First-principles data

monoclinic HfO2 (P21/c), vacancy on O's site, threefold O site, neutral / PBEsol (partly with r²SCAN force constants) + T-matrix (remark: not checked against measurements; the host's anharmonic force constants fit less well than usual; a lower structure may have been missed; this charge state may not be the stable one) / lowest resonant phonon-scattering frequency (sharp or broad, from the scattering phase shifts) 3.0 THz
4H-SiC (P63mc, #186), Si-site B adjacent to Si-site vanadium, most stable geometry for each charge state / hybrid DFT (HSE06) (remark: not checked against measurements) / change in formation energy at a hydrostatic volume change of -1.5% (charge -1, Fermi level at the valence band top) -62 meV / change in formation energy at a hydrostatic volume change of +1.5% (charge -1, Fermi level at the valence band top) 58 meV / change in formation energy at -2% biaxial strain in the (001) plane (charge -1, Fermi level at the valence band top) -216 meV / change in formation energy at +2% biaxial strain in the (001) plane (charge -1, Fermi level at the valence band top) -41 meV / change in formation energy at -1% strain under uniaxial stress along [100] in the most favourable orientation (charge -1, Fermi level at the valence band top) -105 meV / change in formation energy at +1% strain under uniaxial stress along [100] in the most favourable orientation (charge -1, Fermi level at the valence band top) -34 meV
gas-phase silyl group transfer between ReF6 and Si2Cl6 producing Re(SiCl3)F5 and SiCl3F / ωB97X-D3(BJ) / Re-F distance (reacting bond in the first reactant) 1.82 Å / Re-F Mayer bond order (reacting bond in the first reactant) 1.07 / Hirshfeld charge on the Re in the first reactant 0.92 e / Si-Si distance (reacting bond in the second reactant) 2.31 Å / Si-Si Mayer bond order (reacting bond in the second reactant) 0.90 / Hirshfeld charge on the Si at the reaction site in the second reactant 0.24 e
polar orthorhombic (Pca21) Hf0.5Zr0.5O2 with La on 6.25% of the cation sites and H on 3.12% of the anion sites, stress-free, one quasi-random Hf15Zr15La2O62H2 cell, single domain, axis 1 the long one and 3 along the polarization as counted from fluorite / DFT-LDA (remark: not checked against measurements) / piezoelectric constant d33 -3.5 pm/V / piezoelectric constant d31 -1.1 pm/V / piezoelectric constant d32 -2.2 pm/V / piezoelectric constant d15 -1.8 pm/V / piezoelectric constant d24 7.3 pm/V / piezoelectric constant d33,f of a clamped film (along c) -4.68 pm/V
the reactant complex of the gas-phase abstraction ScCp2Cl + GeH3 → ScCp2 + GeH3Cl, doublet / ωB97M-V//ωB97X-D3(BJ) (remark: not checked against measurements) / enthalpy at 298 K relative to the separated reactants -30.5 kJ/mol
(0001)-oriented wurtzite Al0.67Sc0.33N between shorted (110)-oriented molybdenum electrodes, 8 cation planes thick, ordered alloy with zigzag chains of the rarer cation, bcc Mo strained to fit the film, single domain, with Mg in place of all the outermost cations at its top interface, polarized toward the top interface / RPBE on r²SCAN+rVV10 geometries (remark: not checked against measurements; an interface reacted) / shift of the top interface's electron barrier from the stoichiometric interface's -0.38 eV
GaInZnO4 (R3m, #160), Zn-site Co, ordered structure, charge state +1, 4 unpaired electrons, free-carrier scattering neglected, defect concentration 1 × 10²⁰ cm⁻³ / HSE06 (partly with r²SCAN force constants) + T-matrix and Boltzmann transport (remark: the same calculation in r2SCAN missed its lab check on dopants that give free carriers; leaves out scattering by the defect's spin or reorientation; the change in the bonds probably reaches beyond the atoms calculated; the real, disordered material conducts heat much less well) / mean phonon-defect scattering rate from the mass change alone (0.5 THz) 4.9e-05 ns⁻¹ / mean phonon-defect scattering rate from the mass change alone (1 THz) 0.00084 ns⁻¹ / mean phonon-defect scattering rate from the mass change alone (1.5 THz) 0.0050 ns⁻¹ / mean phonon-defect scattering rate from the mass change alone (2 THz) 0.019 ns⁻¹ / mean phonon-defect scattering rate from the mass change alone (3 THz) 0.22 ns⁻¹ / mean phonon-defect scattering rate from the mass change alone (4 THz) 1.2 ns⁻¹
Cl interstitial in amorphous In-Ga-Zn-O (In:Ga:Zn = 2:1:1), Fermi level at the conduction band edge, relative to ½Cl2 / HSE06 (relaxed in HSE06) (remark: a learned potential made the glass; not checked against measurements) / standard deviation over sites of the formation energy (charge -1) 0.53 eV
a-In–Ga–Zn–O with cation ratio In:Ga:Zn = 3:2:1, In atom (bonded to 6 O; 3.77 Å from the defect) at an O vacancy (charge +2; the missing O was bonded to 1 In, 1 Ga and 1 Zn; nearest metals Ga at 2.1 Å, Zn at 2.1 Å, In at 2.2 Å, Ga at 3.1 Å and Ga at 3.3 Å) / DFT (r2SCAN) (remark: not checked against measurements; a learned potential made the glass; without the cell's charged background, about 0.2 eV higher per unit of positive charge; with the core hole its sign may differ) / initial-state In 1s binding-energy shift (relative to its element's mean in the defect-free film) 0.13 eV / initial-state In 1s binding-energy shift (relative to the same atom without the defect) -0.02 eV
TiAl2 (Cmmm, #65), defect formed when C substituted on the Al site rearranges, initially on the 2b Al site, a < b / PBEsol + defect scattering theory (remark: not checked against measurements; a host atom left its site as it relaxed) / residual resistivity in the dilute limit (averaged over directions) 69.9 μΩ cm per at.%
a-In–Ga–Zn–O with cation ratio In:Ga:Zn = 2:1:2, O atom (of a hydroxyl; neighbours Zn at 1.96 Å (which has 4 O), Zn at 2.01 Å (4 O), In at 2.28 Å (6 O); H at 0.981 Å; 0.98 Å from the defect) at interstitial H (charge +1; as a hydroxyl; nearest metals Zn at 2.5 Å, Zn at 2.5 Å, Ga at 2.5 Å, In at 2.7 Å and In at 3.2 Å) / DFT (r2SCAN) (remark: such values missed their lab check; a learned potential made the glass) / quadrupole coupling C_Q of ¹⁷O -5.64 MHz / field-gradient asymmetry η 0.23
beta-Ga2O3 (C2/m, #12), Ga-site Be adjacent to Ga-site Ti, charge +1, spin 1/2, on the Ga site with 4 O at a mean 1.84 Å and the Ga site with 6 O at a mean 2.00 Å, about Cs symmetry, nucleus: O with 1 Be at 1.92 Å and 2 Ga at 2.10 Å, with the most spin / DD-PBE0 on HSE06 geometries / isotropic ¹⁷O hyperfine coupling a -52.9 MHz / axial ¹⁷O hyperfine coupling b (A∥ = a + 2b) -134 MHz / quadrupole coupling eQVzz/h of ¹⁷O -14.4 MHz / net spin on the atom (in its Voronoi cell) 0.921 electrons
a-In–Ga–Zn–O with cation ratio In:Ga:Zn = 5:1:3, O atom (bonded to 2 In and 1 Zn; to 2 In and 2 Zn without the defect; 2.92 Å from the defect) at an O vacancy (charge 0; the missing O was bonded to 1 In, 1 Ga and 1 Zn; nearest metals Ga at 1.4 Å, Zn at 1.6 Å, In at 2.1 Å, Zn at 3.3 Å and Zn at 3.4 Å) / LAK on r²SCAN geometries (remark: such values missed their lab check; a learned potential made the glass) / quadrupole coupling C_Q of ¹⁷O 4.55 MHz
OH-terminated α-cristobalite SiO2(101) with 4.9 single Si-OH groups per nm², band of the O-H stretch of hydrogen-bonded OH bonded to Si (the lower in wavenumber of 2 such; one mode per cell) at the reacting site after the step O-Hf(C5H5)(NMe2)2* → O-HfH(C5H5)(NMe2)* + MeN=CH2 (earlier: HfCp(NMe2)3 binds at O-H and loses NMe2 as HNMe2), 1.6 nm² surface cell / rev-vdW-DF2 (remark: not checked against measurements; the product may have lower forms) / infrared intensity (per cell, field normal to the surface) 37 km/mol
freestanding (100)-oriented Hf0.5Zr0.5O2 thin film 6 cation layers thick, cut from the ferroelectric orthorhombic Pca2_1 phase, P ∥ c, alternating Hf/Zr planes, 1×2 supercell, unpassivated, 2 In_Hf + 1 V_O per 51 Å² cell, dopants in the subsurface cation layer of the face with the lower pre-doping vacuum level / PBEsol on r²SCAN+rVV10 geometries (remark: the same calculation in r2SCAN+rVV10 missed its lab check; the doped film is only metastable with the dopants in the middle; includes a rearrangement of a face with the dopants in the middle) / segregation energy from the film's middle (negative if favorable) -0.120 eV per In
β-Si3N4, N vacancy adjacent to H at an interstitial site, 3-coordinate N site, mean N–Si bond length 1.73 Å, spin-only moments 0 μB (charge +2) and 1 μB (charge +1) / DD-r²SCAN + one-dimensional multiphonon theory with HSE06 coupling (remark: one charge is never the lowest (negative U); other routes probably dominate; depends on where the coupling is taken; such values missed their lab check badly, and real capture can be far faster) / direct multiphonon capture cross-section at 300 K (hole capture at charge +1) 5.9e-23 cm²